{"formula": "(101)-oriented α-cristobalite SiO2 with surface concentrations of 2.4 × 10¹⁴ OSi(CH3)3/cm² and 2.4 × 10¹⁴ OH/cm²", "case": "C atom (bonded to 3 H and In; one of 3 alike) of intact adsorbed InMe3, 0.61 nm⁻² coverage", "xc": "PBEsol ΔSCF on r2SCAN+rVV10 geometries", "remark": "not checked against measurements; one of several forms of this termination", "ΔEB(C 1s) relative to gas-phase TMIn (C bound to 3 H and In) [eV]": -1.49}